According to r2SCAN, ZnPdTi (P6₃/mmc) has an ε2^inter(0.5 eV) of 32, an ε2^inter(0.75 eV) of 44, an ε2^inter(1 eV) of 42, an ε2^inter(1.25 eV) of 47, an ε2^inter(1.5 eV) of 38 and an ε2^inter(2 eV) of 28.
According to r2SCAN, In₄PtPd₃ (R-3m) has an ε2^inter(0.5 eV) of 27, an ε2^inter(0.75 eV) of 7.5, an ε2^inter(1 eV) of 3.7, an ε2^inter(1.25 eV) of 3.1, an ε2^inter(1.5 eV) of 2.9 and an ε2^inter(2 eV) of 6.0.
At the r2SCAN level, InCu₈Mg₃ (R3m) shows an ε2^inter(0.5 eV) of 139, an ε2^inter(0.75 eV) of 38, an ε2^inter(1 eV) of 14, an ε2^inter(1.25 eV) of 8.0, an ε2^inter(1.5 eV) of 6.7 and an ε2^inter(2 eV) of 14.
According to r2SCAN, RuSb (Pnma) has an ε2^inter(3 eV) of 13 and an ε2^inter(5 eV) of 15.
At the r2SCAN level, Sn₂InAg₈ (C2/m) shows an ε2^inter(3 eV) of 9.1 and an ε2^inter(5 eV) of 3.4.
According to r2SCAN, Sn₂Pt₂Rh₄B (I4/mmm) has an ε2^inter(3 eV) of 15 and an ε2^inter(5 eV) of 9.0.
According to r²SCAN+rVV10, La₄GeSe₂S (Imma) has an ε2^inter(0.5 eV) of 11, an ε2^inter(0.75 eV) of 4.7, an ε2^inter(1 eV) of 2.5, an ε2^inter(1.25 eV) of 2.9, an ε2^inter(1.5 eV) of 4.8 and an ε2^inter(2 eV) of 6.3.
At the r2SCAN level, MnTi₂Si₂ (Immm) shows an ε2^inter(0.5 eV) of 62, an ε2^inter(0.75 eV) of 54, an ε2^inter(1 eV) of 44, an ε2^inter(1.25 eV) of 32, an ε2^inter(1.5 eV) of 24 and an ε2^inter(2 eV) of 17.
At the r2SCAN level, Ga₃Pt₂La (Cmcm) shows an ε2^inter(0.5 eV) of 39, an ε2^inter(0.75 eV) of 30, an ε2^inter(1 eV) of 26, an ε2^inter(1.25 eV) of 31, an ε2^inter(1.5 eV) of 27 and an ε2^inter(2 eV) of 21.
At the r2SCAN level, Ga₅Cu₂Sc₄ (P2/m) shows an ε2^inter(3 eV) of 14 and an ε2^inter(5 eV) of 9.7.
At the r2SCAN level, NiLi₂Si₃ (P6₃/mmc) shows an ε2^inter(3 eV) of 18 and an ε2^inter(5 eV) of 9.6.
According to r2SCAN, Tc₂PuGe₂C (P4/mmm) has an ε2^inter(0.5 eV) of 37, an ε2^inter(0.75 eV) of 36, an ε2^inter(1 eV) of 35, an ε2^inter(1.25 eV) of 32, an ε2^inter(1.5 eV) of 27 and an ε2^inter(2 eV) of 21.
According to r2SCAN, PdCa₃Ba (Pm-3m) has an ε2^inter(0.5 eV) of 36, an ε2^inter(0.75 eV) of 31, an ε2^inter(1 eV) of 22, an ε2^inter(1.25 eV) of 21, an ε2^inter(1.5 eV) of 15 and an ε2^inter(2 eV) of 7.7.
According to r2SCAN, Zr6Ge2Si (P-62m) has an ε2^inter(3 eV) of 14 and an ε2^inter(5 eV) of 8.2.
According to r2SCAN, Ga₂PtHf₂ (P4/mbm) has an ε2^inter(0.5 eV) of 19, an ε2^inter(0.75 eV) of 20, an ε2^inter(1 eV) of 20, an ε2^inter(1.25 eV) of 21, an ε2^inter(1.5 eV) of 22 and an ε2^inter(2 eV) of 19.
According to r2SCAN, Sn₃Rh₄Si (Pm) has an ε2^inter(3 eV) of 11 and an ε2^inter(5 eV) of 10.